Simulation summary

| Crystal | System | Functional | Remark | Activation energy from the adsorbed state [eV] | Transition state energy with respect to the isolated reactants [eV] | Activation energy for the back reaction [eV] |
|---|---|---|---|---|---|---|
| clean nickel (111) surface | reaction H2O → OH* + H* (dissociative adsorption), surface cell area 0.83 nm² | RPBE//r2SCAN+rVV10 | r2SCAN+rVV10 missed its lab check on barriers | 1.02 | 1.00 | 1.06 |